Simulation summary

Within DFT (r2SCAN), an O atom (bonded to 3 In and 1 Ga at 1.82 to 2.56 Å) in amorphous phase of InGaZnO4 (270 K/ps quench) (no defects, quench #3) (remark: such values missed their lab check; a learned potential made the glass) is found to have a quadrupole coupling C_Q of ¹⁷O of -4.64 MHz and a field-gradient asymmetry η of 0.66.
Within r2SCAN ΔSCF on r2SCAN+rVV10 geometries, a Ru atom (in a molecule with no bond to the surface; bonded to 10 C) of intact adsorbed (benzene)(1,3-cyclohexadiene)ruthenium on low-cristobalite SiO2 (101) facet terminated by single silanols at 4.9/nm² (θ = 0.61 nm⁻²) (remark: its lab check passed, but had no case like this; its calibration, in a metal, may not carry over; less sure for a transition metal in a compound) is found to have a core-level Ru 3d5/2 binding energy (from the vacuum level of the adsorbate-free surface, calibrated to one measured line) of 285.51 eV.